A complex of N incorporated on the O sublattice and N incorporated on the O sublattice (NO–NO) in hexagonal lanthanum(III) oxide (in its lowest form at each charge) was studied in DD-r2SCAN (remark: the pair may not be bound; not checked against measurements), where its lowest principal value of the elastic dipole (positive if it expands the crystal) (charge -2, Fermi level at the valence band top) equals 2.9 eV, its middle principal value of the elastic dipole (positive if it expands the crystal) (charge -2, Fermi level at the valence band top) equals 10.0 eV and its highest principal value of the elastic dipole (positive if it expands the crystal) (charge -2, Fermi level at the valence band top) equals 10.3 eV.

Within ωB97M-V without VV10//ωB97X-D3(BJ), gaseous Hf(OMe)4(PH3) (name: tetramethoxo(phosphine)hafnium) (remark: not checked against measurements) is found to have a mean static electronic polarizability of 20.9 Å³.

An In atom (bonded to 5 O at 2.09 to 2.16 Å) in InGaZnO4 (amorphous, low density, 4.75 g/cm³) (defect-free, quenched sample 6) was studied in r2SCAN with semicore states (remark: such values missed their lab check, which had only other elements; a learned potential made the glass), where its quadrupole coupling C_Q of ¹¹⁵In equals 227 MHz.

Within r2SCAN+rVV10//rev-vdW-DF2, surface-bound CH3O on aluminum-terminated Al3Ta(110) (remark: the same calculation in rev-vdW-DF2 missed its lab check) is found to have a formation energy (against CH4(g), H2O(g) and H2(g)) of -0.38 eV.

rutile TiO2 with 2 Y for Ti and 1 O vacancy in 8 formula units (lowest arrangement found, (101) film clamped to the lattice of IrO2, space group P1) was studied in r2SCAN+rVV10 (remark: not checked against measurements; the rutile cell is partly reconstructed), where its mean bond length of Ti equals 1.898 Å, its shortest bond of Ti equals 1.761 Å, its effective coordination number of Ti equals 4.9, its largest displacement of Ti from its ideal site equals 0.84 Å, its mean bond length of Y equals 2.292 Å and its shortest bond of Y equals 2.153 Å.

Within r2SCAN-D4//ωB97X-D3(BJ), the gas-phase dissociation AlMe2(NEt2) → AlMe(NEt2) + CH3 (remark: not checked against measurements) is found to have a bond dissociation energy at 0 K of 3.28 eV.

the gas-phase reaction Pt(CO)3(NMe3) → Pt(CO)3 + NMe3 was studied in PBE0-D3(BJ), where its Pt-N distance to the leaving ligand in the reactant equals 2.542 Å, its total Wiberg-Mayer bond order to the leaving ligand equals 0.08, its relaxed force constant of the bond that breaks equals 23 N/m, its Bader charge on the leaving ligand in the reactant equals 0.12 e and its electronic dissociation energy to unrelaxed fragments equals 56 kJ/mol.

gaseous Ph (name: phenyl radical) was studied in ωB97X-D3(BJ), where its zero-point energy equals 2.398 eV.

a free-standing (110) film of 6 cation layers cut from monoclinic (P21/c) Hf0.5Zr0.5O2 (Hf and Zr in alternate planes, bare) was studied in LDA on r2SCAN+rVV10 geometries (remark: not checked against measurements), where its surface energy (mean of both faces) equals 1.63 J/m², its energy relative to the bulk monoclinic (P21/c) phase equals 648.2 meV per cation, its energy of the crystal that it was cut from relative to the bulk monoclinic (P21/c) phase equals 0.3 meV per cation and its magnitude of the difference between its faces' vacuum levels equals 0.00 eV.

wurtzite GaN with 4.17% Zn and 4.17% Zr on the cation sublattice (stress-free, one quasi-random Ga44Zn2Zr2N48 cell) was studied in GGA-PBEsol (remark: not checked against measurements), where its static permittivity perpendicular to c (at fixed strain) equals 10.53 and its static permittivity along c (at fixed strain) equals 11.92.

Within PBE0-D3(BJ)//ωB97X-D3(BJ), the gas-phase ion-pair formation e⁻ + Fe(dmbd)(CO)2 → Fe(CO)2⁻ + dmbd⁺ + e⁻ (dmbd: 2,3-dimethylbutadiene) (remark: not checked against measurements; a ground state's spin is unsure) is found to have a thermochemical threshold energy at 0 K of 9.28 eV.

An O atom (bonded to 2 In and 2 Zn; 3.08 Å from the defect) at an O vacancy holding one H (charge +1; as H on metal; the missing O was bonded to 2 In, 1 Ga and 1 Zn; nearest metals Ga at 2.0 Å, In at 2.3 Å, In at 2.5 Å, Zn at 2.5 Å and In at 3.4 Å) in amorphous In-Ga-Zn oxide (In:Ga:Zn = 5:1:3) was studied in r²SCAN (remark: such values missed their lab check; a learned potential made the glass), where its quadrupole coupling C_Q of ¹⁷O equals 2.33 MHz and its field-gradient asymmetry η equals 0.38.

Within rev-vdW-DF2 with HSE06 band edges, W incorporated on the Zn sublattice (WZn) in sphalerite zinc telluride (with the pure elements as reservoirs) (remark: not checked against measurements) is found to have a formation energy with Fermi level in mid gap of 4.75 eV and a most stable charge with Fermi level in mid gap of 0.00 e.

Pyridine adsorbed on bare Pt(111) (1.07 nm² cell) was studied in r2SCAN+rVV10 (remark: its electronic state is in doubt), where its shortest distance from the molecule's C to the surface's Pt equals 2.15 Å, its shortest distance from the molecule's N to the surface's Pt equals 2.13 Å, its elongation of the molecule's most stretched C-C bond on adsorption equals 6 % and its net Bader charge of the adsorbed molecule equals -0.02 e.

O on N's site in h-BN (space group P63/mmc) (at the measured lattice, charge 0, spin 1/2, about Cs symmetry, nucleus: O with 3 B at 1.44 to 1.61 Å, part of the defect, 1.61 Å from the atom with the most spin) was studied in DD-PBE0 on HSE06 geometries, where its isotropic ¹⁷O hyperfine coupling a equals -78.3 MHz, its axial ¹⁷O hyperfine coupling b (A∥ = a + 2b) equals -5.73 MHz, its quadrupole coupling eQVzz/h of ¹⁷O equals 5.03 MHz and its net spin on the atom (in its Voronoi cell) equals 0.057 electrons.

A neutral P atom on Ge's site in Ge(110)-H surface (1.36 nm² cell) was studied in r2SCAN+rVV10, where its mean length of the P atom's bonds to the host (in the top atomic layer) equals 2.41 Å, its mean length of the P atom's bonds to the host (in the second atomic layer) equals 2.41 Å, its mean length of the P atom's bonds to the host (in the third atomic layer) equals 2.43 Å, its mean length of the P atom's bonds to the host (in the fourth atomic layer) equals 2.44 Å, its mean length of the P atom's bonds to the host (in the sixth atomic layer) equals 2.44 Å and its mean length of the P atom's bonds to the host (in the top atomic layer, without that site's H) equals 2.36 Å.

Within r²SCAN, an O atom (bonded to 1 In, 1 Ga and 2 Zn; 2.96 Å from the defect) at interstitial H (charge -1; as H on metal; nearest metals Zn at 1.6 Å, In at 2.1 Å, Zn at 2.6 Å, Zn at 2.7 Å and Zn at 3.1 Å) in amorphous In-Ga-Zn oxide (In:Ga:Zn = 3:1:2) (remark: such values missed their lab check; a learned potential made the glass; usually not the lowest form at this charge) is found to have a quadrupole coupling C_Q of ¹⁷O of -2.77 MHz and a field-gradient asymmetry η of 0.46.

Ru on Zn's site in wurtzite ZnO (space group P63mc) (charge +1, spin 5/2, about C3v symmetry, nucleus: Zn with 4 O at 1.95 to 2.02 Å, 3.29 Å from the atom with the most spin, mean of 3 alike) was studied in DD-PBE0 on HSE06 geometries (remark: the isotropic part lacks core polarization), where its isotropic ⁶⁷Zn hyperfine coupling a equals 0.33 MHz and its axial ⁶⁷Zn hyperfine coupling b (A∥ = a + 2b) equals 0.20 MHz.

An O atom (neighbours Ga at 1.84 Å (which has 4 O), Ga at 1.88 Å (4 O), Zn at 1.96 Å (5 O); H at 2.25 Å; 2.25 Å from the defect) at interstitial H (charge 0; as H on metal; nearest metals Zn at 1.6 Å, In at 2.2 Å, Ga at 2.5 Å, Ga at 3.1 Å and Ga at 3.2 Å) in amorphous mixed oxide of indium, gallium and zinc in the atomic proportions 1:3:2 was studied in HSE06 on r2SCAN geometries (remark: a learned potential made the glass; the structure isn't a minimum in HSE06; this form is never the stable one in HSE06), where its isotropic ¹⁷O hyperfine coupling equals -4.7 MHz, its principal ¹⁷O hyperfine value (smallest in size) equals 28.2 MHz, its principal ¹⁷O hyperfine value (middle in size) equals 28.4 MHz and its principal ¹⁷O hyperfine value (largest in size) equals -70.6 MHz.

The reaction SiMe3(NMe2) → SiMe3* + NMe2* (dissociative adsorption) on uncovered Cu2O(111) surface (1.24 nm² cell) was studied in HSE06-D3(BJ)//r2SCAN+rVV10 (remark: r2SCAN+rVV10 missed its lab check on barriers; the reference surface relaxed to a lower form), where its activation barrier (from the adsorbed state) equals 1.05 eV, its transition-state energy (relative to the separated reactants) equals -0.77 eV and its reverse barrier equals 0.66 eV.

The reaction SnCl4(g) + H* → SnCl3* + HCl(g) (exchange with a surface group; the two bonds swap partners) at a surface Si atom on Si(001)-2x1:H (2.36 nm² cell) was studied in rev-vdW-DF2//r2SCAN+rVV10 (remark: not checked against measurements; a higher saddle may lie on the way; other bonds change too), where its activation barrier (from the adsorbed state) equals 0.93 eV, its transition-state energy (relative to the separated reactants) equals 0.56 eV, its reverse barrier (from the adsorbed products) equals 1.23 eV and its overall barrier (largest rise from any state to a later one, desorption included) equals 0.93 eV.

Within ωB97M-V//ωB97X-D3(BJ), gaseous NHCl (name: chlorohydridonitrogen) (remark: not checked against measurements) is found to have a vertical ionization energy of 10.74 eV, a vertical electron affinity of 1.03 eV, an adiabatic electron affinity of 1.22 eV and an anion vertical detachment energy of 1.39 eV.

a free-standing (110) film of 10 cation layers cut from rock salt (Fm-3m) MgO (2×2 cell, with 1 NH3 taken up on each face per 50 Å² cell) was studied in r2SCAN+rVV10 (remark: not checked against measurements), where its mean cation Bader charge in cation layer 1 (counted from the surface, mean of both faces) equals 1.65 e, its mean cation Bader charge in cation layer 2 (counted from the surface, mean of both faces) equals 1.66 e, its mean cation Bader charge in cation layer 3 (counted from the surface, mean of both faces) equals 1.67 e, its mean cation Bader charge in cation layer 4 (counted from the surface, mean of both faces) equals 1.67 e and its mean cation Bader charge in cation layer 5 (counted from the surface, mean of both faces) equals 1.67 e.

Randomly placed Al vacancies in ZrAl (space group Cmcm) (6.2 per 100 lattice sites, or 12% of the Al sites, atoms at rest, averaged over directions) was studied in LDA + Kubo-Greenwood on PBEsol geometries (remark: not checked against measurements; run without spin, though such a defect may be magnetic), where its residual resistivity equals 124 μΩ cm and its residual resistivity per defect concentration equals 20 μΩ cm per % of sites.